First-principles data

* baddeleyite (zirconia), nickel at an interstitial site: hybrid DFT (HSE06) (remark: further charges may be stable) PL FWHM (300 K, hole capture, initial charge +1) 0.74 eV
* orthorhombic Y3GaS6 (Cmc21), zirconium atom occupying an yttrium lattice site, 4a (0, 0.1, 0): r2SCAN with HSE06 band edges unpaired electron number in the q = +1 state 0.00, unpaired electron number in the q = 0 state 1, unpaired electron number in the q = -1 state 0.00
* tetragonal Y2MnO4(AsO4) (I-4m2), (100) surface plane, top layer 2 O, then Y2MnO4As: r2SCAN+U shift of the outer O atoms toward the vacuum, relative to the slab midplane -0.01 Å
* tetragonal CaPt2O4(110) surface (P42/mmc), top layer a half layer of CaO2, then Pt and 2 O: DFT (r2SCAN) surface energy per unit area 0.84 J m⁻²
* HfZrO4 (Pc), Ga on Hf's site next to Ga on Hf's site, an ordered alloy: hybrid DFT (HSE06) (remark: the host may rearrange around Ga_Hf–Ga_Hf(+1); a lower state of Ga_Hf–Ga_Hf(+1) may be missing; shallow levels aren't counted) highest thermodynamically stable charge state 1 e
* orthorhombic calcium pyroniobate (Ca2Nb2O7) (Cmc21), (110) surface plane, top layer CaO, then O: DFT (r2SCAN) E − E_VBM of occupied surface states 0.15 eV, directionally averaged tensile surface stress 0.2 N/m
* rhombohedral Rb3Au3Sb2(01-15) surface (R-3m), top layer a half layer of Au, then Sb, from the bulk band edges: r2SCAN+rVV10 VBM depth below vacuum 3.59 eV
* Al2CS (I-42d), S on Al's site: r2SCAN with HSE06 band edges unpaired electron number in the q = +3 state 0.00, unpaired electron number in the q = +2 state 1, unpaired electron number in the q = +1 state 0.00, unpaired electron number in the q = 0 state 1, unpaired electron number in the q = -1 state 0.00
* monoclinic KCu4AsS4 (P21), self-trapped hole: DFT (r2SCAN) (remark: no self-trapped carrier was found) trapping energy E_trap 0.00 eV
* alpha-quartz silica (P3221), complex of copper at an interstitial site and a carbon atom occupying a silicon lattice site: DFT (r2SCAN) (remark: C_Si–Cu_i can rearrange into a lower defect) complex binding energy (> 0 is attractive) for (C(Si)-Cu(i)) (q = +2) from C(Si) (q = 0) + Cu(i) (q = +2) 0.87 eV, complex binding energy (> 0 is attractive) for (C(Si)-Cu(i)) (q = +1) from C(Si) (q = 0) + Cu(i) (q = +1) 0.23 eV, complex binding energy (> 0 is attractive) for (C(Si)-Cu(i)) (q = 0) from C(Si) (q = 0) + Cu(i) (q = 0) 2.07 eV
* LuNi4Au (F-43m), (100) surface, ending in 2 Ni over Lu: DFT (r2SCAN) work function 4.43 eV
* tetragonal B2AsP(001) surface (P-4m2), top layer a half layer of As, then B, from the bulk band edges: hybrid DFT (HSE06) VBM depth below vacuum 5.74 eV
* BaLaAuTeSe2 (Cmcm), Mg on La's site: hybrid DFT (HSE06) acceptor level (0/-1) above Ev 0.03 eV, acceptor level (0/-1) below Ec 1.74 eV
* CdSiAsP (Cc), Cd vacancy: hybrid DFT (HSE06) (remark: further charges may be stable) triple donor level (+3/+2) above Ev 0.05 eV, triple donor level (+3/+2) below Ec 1.77 eV, transition level (+2/-1) above Ev 0.11 eV, transition level (+2/-1) below Ec 1.71 eV, double acceptor level (-1/-2) above Ev 0.40 eV, double acceptor level (-1/-2) below Ec 1.42 eV
* orthorhombic CaTiO3 (Pnma), (010) surface, ending in CaO over O, from the bulk band edges: DFT (r2SCAN) VBM depth below vacuum 4.43 eV
* monoclinic C2H4LiO5P(021) surface (P21/c), top layer H, then a half layer of H, LiO and 2 O, from the bulk band edges: r2SCAN+rVV10 VBM depth below vacuum 6.95 eV
* antiperovskite Mn3RhN (Pm-3m), neutral Mn vacancy, Mn-rich: DFT (r2SCAN) ΔEf without atomic relaxation 2.10 eV, ΔM_net 3.8 μB
* monoclinic RbBiCr4O14 (P21/c), interstitial bismuth: r2SCAN with HSE06 band edges (remark: further charges may be stable) unpaired electron number in the q = +3 state 0.00, unpaired electron number in the q = +2 state 1, unpaired electron number in the q = +1 state 2, unpaired electron number in the q = 0 state 3
* SrN2 (I4/mmm), (101) surface, ending in half a plane of Sr over N: DFT (r2SCAN) shift of the outer Sr atoms toward the vacuum, relative to the slab midplane -0.28 Å
* triclinic Ti2O(PO4)2(010) surface (P-1), top layer a half layer of O, then P: DFT (r2SCAN) E − E_VBM of occupied surface states 1.08 eV, directionally averaged tensile surface stress 0.6 N/m
* cubic Na3SbO3 (I-43m), cerium atom occupying a sodium lattice site, at the defect's most favorable μ limit: r2SCAN with HSE06 band edges formation energy at the VBM for charge state -3 14.66 eV
* tetragonal ordered ZnTe0.2Se0.8 (I-4m2), selenium antisite on the zinc site, atomic position 4e: 0, 0, 0.19: hybrid DFT (HSE06) double donor level (+2/+1) above Ev 0.05 eV, double donor level (+2/+1) below Ec 2.02 eV, donor level (+1/0) above Ev 0.30 eV, donor level (+1/0) below Ec 1.77 eV, transition level (0/-2) above Ev 1.68 eV, transition level (0/-2) below Ec 0.39 eV
* AgAs0.25In0.75Se2 (R-3m), random alloy: DFT (r2SCAN) formation enthalpy -0.38 eV per atom
* antarcticite (CaCl2·6H2O), (10-10) surface plane, top layer H, then ClH2: r2SCAN+rVV10 shift of the outer H atoms toward the vacuum, relative to the slab midplane -0.25 Å